Computed values

We ran RPBE//rev-vdW-DF2 on SiHF2 adsorbed on Si-terminated MnP-type RhSi(011) (axes b < a < c) (remark: the same calculation in rev-vdW-DF2 missed its lab check) and found that its formation energy taking HF(g), SiH4(g) and H2(g) as reference states is -2.82 eV.
We ran HSE06 (relaxed in HSE06) on interstitial F in amorphous InGaZnO4 (cooled at 270 K/ps) (at a site where it rests at charge -1 as a fluoride ion, with F bonded to Ga at 1.97 Å, Ga at 2.03 Å, Fermi level at the conduction band minimum, against ½F2) (remark: a learned potential made the glass; not checked against measurements; one site in one model) and found that its energy of formation for charge state -1 is -3.50 eV.
When Al(CH3CH(CH2)CH3)(EtCp) adsorbed on Al-terminated RuAl(100) is calculated with optB88-vdW//rev-vdW-DF2 (remark: the same calculation in rev-vdW-DF2 missed its lab check), the formation energy referenced to solid Al and gas-phase CH4 and H2 is 8.00 eV.
When N on O's site in amorphous In-Zn oxide (In:Zn = 1:3) (at an O site originally bonded to Zn at 1.99 Å, Zn at 2.02 Å, In at 2.13 Å, In at 2.30 Å, Fermi level at the conduction band minimum, against ½N2 and ½O2) is calculated with DD-PBE0 (remark: a learned potential made the glass; not checked against measurements, and a related check on crystals missed; one site in one model), the energy of formation for charge state +1 is 6.31 eV and the energy of formation for charge state -1 is 3.38 eV.
We ran rev-vdW-DF2 on Si(CH3)2 adsorbed on W(110) (remark: this method missed its lab check) and found that its formation energy taking CH4(g), SiH4(g) and H2(g) as reference states is -0.80 eV.
When a-InGaZnO (In:Ga:Zn = 10:1:1) with one O atom replaced by F (at an O site originally bonded to In at 2.11 Å, In at 2.18 Å, In at 2.20 Å, In at 2.44 Å, Fermi level at the conduction band minimum, against ½F2 and ½O2) is calculated with HSE06 (relaxed in HSE06) (remark: a learned potential made the glass; not checked against measurements; one site in one model), the energy of formation for charge state +1 is -1.64 eV.
We ran optB88-vdW//rev-vdW-DF2 on Ru(CO) adsorbed on Ru(0001) precovered with 7.9 CO per nm² (1.02 nm² cell) (remark: the same calculation in rev-vdW-DF2 missed its lab check on clean surfaces; an adsorbed state may be short-lived) and found that its formation energy referenced to solid Ru and gas-phase CH4, H2O and H2 is 2.98 eV and its ΔΔE_ads vs. clean surface (positive = weaker binding) is 0.85 eV.
When adsorbed CCC on Si-terminated NiSi2(111) is calculated with r²SCAN+rVV10//rev-vdW-DF2 (remark: the same calculation in rev-vdW-DF2 missed its lab check), the formation energy ΔEf with respect to gaseous CH4 and H2 is 7.39 eV.
When SiI3 on Mo(321) is calculated with RPBE//rev-vdW-DF2 (remark: the same calculation in rev-vdW-DF2 missed its lab check; some starts fell apart, so it may be short-lived), the formation energy taking HI(g), SiH4(g) and H2(g) as reference states is -3.11 eV.
When atomic O adsorbed on Rh(111) precovered with 6.0 CO per nm² (1.01 nm² cell) is calculated with RPBE//rev-vdW-DF2 (remark: the same calculation in rev-vdW-DF2 missed its lab check on clean surfaces), the formation energy ΔEf with respect to gaseous H2O and H2 is 0.96 eV and the ΔΔE_ads vs. clean surface (positive = weaker binding) is 0.35 eV.
When cyclo[CCHCHCHCH] adsorbed on Si-terminated HfSi(210) (axes b < c < a) is calculated with optB88-vdW//rev-vdW-DF2 (remark: the same calculation in rev-vdW-DF2 missed its lab check), the formation energy ΔEf with respect to gaseous CH4 and H2 is 4.68 eV.
When interstitial oxygen in amorphous gallium zinc oxide (Ga:Zn = 1:5) (at a site where it rests at charge 0 as a peroxide ion, with O bonded to Ga at 1.94 Å, Zn at 2.05 Å, Zn at 2.23 Å, and O bonded to Zn at 1.97 Å, Zn at 2.14 Å, Fermi level at the conduction band minimum, against ½O2) is calculated with HSE06 (relaxed in HSE06) (remark: a learned potential made the glass; not checked against measurements, and a related check on crystals missed; one site in one model), the energy of formation for charge state 0 is 0.92 eV and the energy of formation for charge state -2 is -1.34 eV.
When a substitutional nitrogen impurity (N_O) in an amorphous oxide of Ga and Zn in the atomic ratio 1:2 (at an O site originally bonded to Ga at 1.92 Å, Zn at 1.96 Å, Zn at 1.99 Å, Zn at 2.09 Å, Fermi level at the conduction band minimum, against ½N2 and ½O2) is calculated with HISS (remark: a learned potential made the glass; not checked against measurements, and a related check on crystals missed; a single hole may be bound too weakly; one site in one model), the energy of formation for charge state 0 is 4.84 eV.
When CH3CHC adsorbate on the silicon-terminated (111) face of TiSi2 in the C54 structure is calculated with rev-vdW-DF2 (remark: this method missed its lab check), the formation energy ΔEf with respect to gaseous CH4 and H2 is 2.77 eV.
When CHCHCHCH on Al-terminated θ-CuAl2(001) is calculated with RPBE//rev-vdW-DF2 (remark: the same calculation in rev-vdW-DF2 missed its lab check), the formation energy ΔEf with respect to gaseous CH4 and H2 is 5.34 eV.
When a N2_i molecule in a-In-Ga-Zn-O at an In:Ga:Zn atomic ratio of 2:1:1 (at a site beside a void where it rests at charge 0 as an N2 molecule, with N bonded to no metal, and N bonded to Zn at 2.43 Å, Fermi level at the conduction band minimum, against N2 gas) is calculated with DD-PBE0 (remark: a learned potential made the glass; not checked against measurements; without dispersion; one site in one model), the energy of formation for charge state 0 is 0.52 eV.
When PH2 adsorbed on Al/Ir-terminated IrAl(110) is calculated with rev-vdW-DF2 (remark: this method missed its lab check), the formation energy ΔEf with respect to gaseous PH3 and H2 is -1.97 eV.
When c-CCCHCHCH on CoAl(110) with mixed Al/Co termination is calculated with optB88-vdW//rev-vdW-DF2 (remark: the same calculation in rev-vdW-DF2 missed its lab check), the formation energy ΔEf with respect to gaseous CH4 and H2 is 5.86 eV.
When CH3CHC adsorbed on Mo/Si-terminated tetragonal MoSi2(110) is calculated with RPBE//rev-vdW-DF2 (remark: the same calculation in rev-vdW-DF2 missed its lab check), the formation energy ΔEf with respect to gaseous CH4 and H2 is 3.00 eV.
When cyclo[CCCH2CHCHCHCHCH](ads) on Cu(111) is calculated with RPBE//rev-vdW-DF2 (remark: the same calculation in rev-vdW-DF2 missed its lab check), the formation energy ΔEf with respect to gaseous CH4 and H2 is 12.93 eV.
We ran rev-vdW-DF2 on adsorbed CNH on Si-terminated TaSi2(10-12) (remark: this method missed its lab check) and found that its formation energy taking CH4(g), NH3(g) and H2(g) as reference states is 1.25 eV.
When CHC(C)C on Ni(111) is calculated with RPBE//rev-vdW-DF2 (remark: the same calculation in rev-vdW-DF2 missed its lab check), the formation energy ΔEf with respect to gaseous CH4 and H2 is 8.18 eV.
We ran RPBE//rev-vdW-DF2 on TaNI2 adsorbed on N-terminated ε-TaN(10-11) (remark: the same calculation in rev-vdW-DF2 missed its lab check; some starts fell apart, so it may be short-lived) and found that its formation energy referenced to solid Ta and gas-phase HI, NH3 and H2 is -4.32 eV.
When c-CH(SiH)CHCHCHCH on NiSi(111) with mixed Ni/Si termination is calculated with RPBE//rev-vdW-DF2 (remark: the same calculation in rev-vdW-DF2 missed its lab check), the formation energy taking SiH4(g), CH4(g) and H2(g) as reference states is 6.22 eV.
When Al(CH3CH(CH2)CH3)Cp adsorbed on Al-terminated Al3Ti(110) is calculated with r²SCAN+rVV10//rev-vdW-DF2 (remark: the same calculation in rev-vdW-DF2 missed its lab check; some starts fell apart, so it may be short-lived), the formation energy referenced to solid Al and gas-phase CH4 and H2 is 8.04 eV.
We ran HSE06 (relaxed in HSE06) on a substitutional fluorine impurity (F_O) in an amorphous oxide of In and Zn in the atomic ratio 1:1 (at an O site originally bonded to Zn at 1.92 Å, Zn at 1.96 Å, Zn at 2.04 Å, In at 2.21 Å, Fermi level at the conduction band minimum, against ½F2 and ½O2) (remark: a learned potential made the glass; not checked against measurements; one site in one model; includes a lasting rearrangement of the glass) and found that its energy of formation for charge state +1 is -1.77 eV.
We ran HISS on a vacant O site near the interface of SiO2 on the (001) surface of Si0.75Ge0.25 strained to Si (1.8 Å into the amorphous SiO2 from interface 1, at a site bonded to 2 Si, Fermi level at the VBM of Si0.75Ge0.25, against O2 molecules) (remark: one site in one model; not checked against measurements) and found that its formation energy for a defect charge of 0 is 5.62 eV.
We ran optB88-vdW//rev-vdW-DF2 on CHCC adsorbed on the Al/Sc-terminated Al3Sc(111) surface (remark: the same calculation in rev-vdW-DF2 missed its lab check) and found that its formation energy ΔEf with respect to gaseous CH4 and H2 is 4.07 eV.
We ran hybrid DFT (HSE06) on molecular N2 at an interstitial site in a-In2O3 (at a site beside a void where it rests at charge 0 as an N2 molecule, with N bonded to In at 2.60 Å, and N bonded to no metal, Fermi level at the conduction band minimum, against N2 gas) (remark: a learned potential made the glass; not checked against measurements; without dispersion; one site in one model) and found that its energy of formation for charge state 0 is 1.79 eV.
We ran HISS on F at an interstitial site in amorphous In-Ga-Zn oxide (In:Ga:Zn = 1:2:1 at. ratio) (at a site where it rests at charge -1 as a fluoride ion, with F bonded to Ga at 1.97 Å, Zn at 2.11 Å, In at 2.45 Å, Fermi level at the conduction band minimum, against ½F2) (remark: a learned potential made the glass; not checked against measurements; one site in one model) and found that its energy of formation for charge state -1 is -3.56 eV.
When a-InGaZnO (In:Ga:Zn = 1:1:2) with one O atom replaced by F (at an O site originally bonded to Zn at 1.97 Å, Zn at 2.07 Å, In at 2.13 Å, In at 2.29 Å, Fermi level at the conduction band minimum, against ½F2 and ½O2) is calculated with DD-PBE0 (remark: a learned potential made the glass; not checked against measurements; one site in one model), the energy of formation for charge state +1 is -0.51 eV.
We ran HSE06 (relaxed in HSE06) on O at an interstitial site in amorphous In-Ga-Zn oxide (In:Ga:Zn = 3:2:1 at. ratio) (at a site where it rests at charge 0 as a peroxide ion, with O bonded to Ga at 1.97 Å, Ga at 2.02 Å, Zn at 2.15 Å, and O bonded to In at 2.18 Å, Zn at 2.24 Å, Fermi level at the conduction band minimum, against ½O2) (remark: a learned potential made the glass; not checked against measurements, and a related check on crystals missed; one site in one model) and found that its energy of formation for charge state 0 is 0.98 eV, its energy of formation for charge state -1 is 0.45 eV and its energy of formation for charge state -2 is -0.48 eV.